Calculated properties

r2SCAN on HSE06 geometries predicts that P_O in rocksalt magnesium oxide (charge 0, spin 1/2, about D3d symmetry, nucleus: Mg with 6 O at 2.09 to 2.12 Å, 3.61 Å from the atom with the most spin, mean of 2 alike) has a ²⁵Mg nuclear quadrupole coupling constant of 0.58 MHz and a net unpaired spin inside the atomic Voronoi polyhedron of -0.002 electrons.